Computed values

- AsCoNb (space group Pnma), dilute Sn impurity: DFT (r2SCAN) (remark: it replaces As) solution energy at the solubility limit 1.12 eV, misfit volume ΔV 7.9 Å³ per solute atom
- Ag3InO8P2 (space group C2/m), (112) facet, outermost layer O, subsurface O, O and O, from the bulk band edges: DFT (r2SCAN) ionization potential (IP) 6.06 eV
- CNbTa (space group C2/m), (20-1) facet, outermost layer Nb, subsurface C: DFT (r2SCAN) half the trace of the surface stress tensor (tensile positive) 2.8 N/m
- GaO4V (space group Cmcm), (112) facet, outermost layer 2 O, subsurface O: DFT (r2SCAN) position of filled surface states above the valence band edge 0.26 eV, unoccupied surface-state position below the conduction band edge 0.13 eV, half the trace of the surface stress tensor (tensile positive) 0.6 N/m
- ZrAl8C7 (space group R-3m), dilute Sn solute: DFT (r2SCAN) (remark: it replaces Al) solution energy at the solubility limit 1.91 eV, misfit volume ΔV 6.1 Å³ per solute atom
- In0.75V0.25N (space group P6_3mc), randomly mixed alloy: DFT (r2SCAN) average magnitude of the local V spin moment (atomic spheres) 1.35 μB
- GaSiTe (space group R-3m): r²SCAN+rVV10 single-layer electron affinity 3.66 eV, layer thickness d (between outermost atomic centres) 8.08 Å, lattice strain on going from bulk to free-standing monolayer 0.0 %, center-to-center distance between adjacent layers in the bulk 11.62 Å, shortest interlayer contact 4.22 Å
- OsSbSe (space group P2_1/c), hydrogen at an interstitial site: DD-RSH-CAM E(0/+) - E_VBM 1.13 eV, E_CBM - E(0/+) 0.49 eV, E(-/0) - E_VBM 1.16 eV, E_CBM - E(-/0) 0.47 eV